{"formula": "InGaZnO4 in the amorphous phase", "case": "O atom (bonded to 1 In, 1 Ga and 2 Zn; 3.23 Å from the defect) at interstitial H (charge -1; as a hydroxyl; nearest metals Zn at 2.3 Å, In at 2.4 Å, Zn at 2.4 Å, Zn at 2.5 Å and Zn at 2.8 Å)", "xc": "r2SCAN", "remark": "such values missed their lab check; a learned potential made the glass; it may ionize in a larger cell; metals trap two of the electrons, and in HSE06 such forms are almost never as stable as charge +1; includes a lasting rearrangement of the glass", "nuclear quadrupole coupling constant C_Q of ¹⁷O [MHz]": 2.73, "quadrupolar asymmetry": 0.62}